First-principles data

Crystal	Case	Method	Remark	Thermochemical reaction threshold ΔE(0 K) [eV]
gas-phase dissociative ionization e⁻ + ScCl2(NEt2) → ScCl2⁺ + NEt2 + 2 e⁻	-	r²SCAN-D4//ωB97X-D3(BJ)	not checked against measurements	10.74
gas-phase dissociative ionization e⁻ + Ge(hmds)2 → Ge(hmds)⁺ + hmds + 2 e⁻	hmds: bis(trimethylsilyl)amido	r²SCAN-D4//ωB97X-D3(BJ)	not checked against measurements	9.04
the gas-phase ion-pair formation e⁻ + HfMe(NMe2) → HfMe⁻ + NMe2⁺ (rearranged) + e⁻	-	ωB97M-V//ωB97X-D3(BJ)	not checked against measurements; the spin-orbit correction may lower a closed shell slightly too much	9.70
the gas-phase dissociative electron attachment e⁻ + NiCl2(NCMe) → NiCl(NCMe)⁻ (rearranged) + Cl	NCMe: acetonitrile	PBE0-D3(BJ)//ωB97X-D3(BJ)	not checked against measurements; the double hybrid and the other functionals disagree	1.83